Calculations on the (0001) face of Mg3La (P63/mmc) (7.9 Å thick layer) with r2SCAN meta-GGA (remark: doubtful) yield an electronic density of states near the Fermi level (within about 0.2 eV) of 0.792 states/eV per atom.

Calculations on Ga substituting for Co in NaH3Co2Mo2O10 (C2/m) (1 in 4) with r2SCAN meta-GGA yield a total spin magnetic moment of the cell of 8 Bohr magnetons and a highest spin magnetic moment among all atomic sites of 2.580 Bohr magnetons.

With DFT (PBEsol), we obtain for the (11-20) face of ordered Hf0.5Zr0.5N (P-6m2) (6.3 Å thick layer) a work function Φ of 3.89 eV.

Calculations on Ce2GdMn6Si6 (Fmmm) with optPBE-vdW yield a total magnetic moment per atom of 1.18 Bohr magnetons per atom.

Calculations on a neutral Bi_Br center in a sheet of BiSeBr (cell size N_atoms = 36) with HSE06 hybrid DFT (remark: doubtful: differences from other cells or methods may come from unequal k-meshes, smearings or other settings) yield a highest spin magnetic moment among all atomic sites of 0.985 Bohr magnetons.

Calculations on a neutral H interstitial in MgY3Sc3Se8 (R-3m) (30-atom cell) with r2SCAN meta-GGA yield a largest displacement of a host atom of 0.276 Å.

With HSEsol, we obtain for a Cl_N center (site 2 of 7) in HfZr5TiN7 (Cm) (1 of 21 replaced) an electronic density of states near the Fermi level (within about 0.4 eV) of 0.298 states/eV per atom.

Calculations on MgHg4STe4 (I-4m2) with PET-OMAD-S (machine-learned potential) yield an elastic stiffness coefficient c44 of 15.09 GPa, a ν_H of 0.380, a polycrystalline longitudinal sound velocity of 2.835 km s⁻¹, a polycrystalline transverse sound velocity of 1.247 km s⁻¹ and an elastic Debye temperature θ_D of 131.5 K.